Computed values

According to EAM (force field), NiCoTi4 [Cmmm] has a mixing energy relative to Ti2Co and Ti2Ni in the I4/mmm structure of 0.124 meV atom⁻¹.